| Crystal | Symmetry | System | Method | Result |
|---|---|---|---|---|
| Rh3Si | I4/mcm | Al substituting for Si, 1 in 8 | DFT-PBEsol | substitution energy E$_{sub}$ 0.49 eV |
| rhombohedral MgCd$_{3}$STe$_{3}$ | R3m | - | DFT-r2SCAN | m$_{e}$* 0.15 mₑ |